Within Stillinger-Weber (force field), CdZn3SSe3 (P3m1) is found to have a lowest optical phonon frequency at Γ (imaginary shown as negative) of 54.56 cm⁻¹.